RPBE on r²SCAN+rVV10 geometries run on W/o-Hf0.5Zr0.5O2/W stack in short circuit ((001)-oriented Pca2_1 film, (110)-oriented metal), 8 cation planes thick, ordered alloy, bcc W strained to fit the film, single domain, polarization counted from cubic fluorite, with Ge in place of all the outermost cations at its top interface (remark: not checked against measurements; an interface reacted) finished: shift in the average of the top and bottom electron barriers on switching the polarization from down to up = -0.88 eV, E_up − E_down per unit area = 0.05 J m⁻²